DFT results

monoclinic SnHgAu2S3Te in No. 8 by BEEF-vdW -> volume 29.2 Å³ per atom
tetragonal CuRu4Nb3 in No. 139, under biaxial strain of -1.2% in the (001) plane by PBEsol -> volume 14.6 Å³ per atom